{"compound": "Sn2CO2", "system": "sheet", "method": "MACE-MPA-0+D3(BJ) (machine-learned potential)", "remark": "without LO-TO splitting", "highest zone-center phonon frequency [cm-1]": 545}
{"compound": "SrTiO2Se", "space_group": "Pmm2", "system": "at 7.5 GPa", "method": "LDA", "remark": "without LO-TO splitting", "highest zone-center phonon frequency [cm-1]": 692}